Computed values

compound & symmetry & case & method & remark & result \\
\hline
amorphous SiO2 with 4.1 OH per nm² & - & N atom (in a molecule with no bond to the surface; bonded to 2 C and Ta; accepting an H bond from O) of intact adsorbed Ta(NMe2)5, coverage 0.69 per nm² & PBEsol ΔSCF on r2SCAN+rVV10 geometries & not checked against measurements; one small patch, and a learned potential made the glass; the surface is metastable, as it has a lower form; at best metastable, as a reacted form is lower & core-level N 1s binding-energy shift (relative to N bonded to 2 C and Ta in gaseous Ta(NMe2)5, 1.45, 1.45 and 1.98 Å from its heavy neighbours) 0.34 eV \\
wurtzite GaN & - & Sb substituting for Ga (Sb_Ga), charge 0, atom: N with 4 Ga at 1.89 to 2.22 Å, 2.7 Å from the defect & HSE06 ΔSCF on r2SCAN geometries & such values missed their lab check & change in nitrogen 1s binding energy from its perfect-crystal value -1.45 eV \\
bare Ru(0001) surface & - & N atom (bonded to 2 C and Sn, and to Ru of the surface; one of 2 alike) of intact adsorbed Sn(NMe2)4, coverage 0.99 per nm² & RPBE ΔSCF on r2SCAN+rVV10 geometries & not checked against measurements; partly dissociated, with a bond stretched by over 18%; at best metastable, as a reacted form is lower & N 1s binding energy shift with respect to N bound to 2 C and one Sn in gas-phase TDMASn after adding the work function of the adsorbate-free surface -0.81 eV \\
β-Si3N4 & P63/m & B on Si's site next to Ge on Si's site, charge -1, atom: N with 1 B at 1.58 Å, 1 Si at 1.71 Å and 1 Ge at 1.81 Å, 1.6 Å from the defect & r2SCAN ΔSCF & such values missed their lab check & N 1s core-level shift relative to the same site in the perfect crystal -0.93 eV; N 1s binding energy minus its site-averaged value in the defect-free lattice -1.23 eV; N 1s initial-state CLS vs. the equivalent site in defect-free bulk -0.67 eV; ΔEB(N 1s) due to final-state effects (vs. the same site in the pristine host) -0.26 eV \\
bare m-HfO₂(-111) surface & - & N atom (in C2H6N; bonded to 2 C, and to Hf of the surface) of the adsorbed product of the step HfCp(NMe2)3 → Hf(C5H5)(NMe2)2* + NMe2*, coverage 0.76 per nm² & PBEsol ΔSCF on r2SCAN+rVV10 geometries & not checked against measurements; the product may have lower forms & nitrogen 1s binding energy relative to that of N bonded to 2 C and one Hf in cyclopentadienyl tris(dimethylamino)hafnium vapour -0.85 eV \\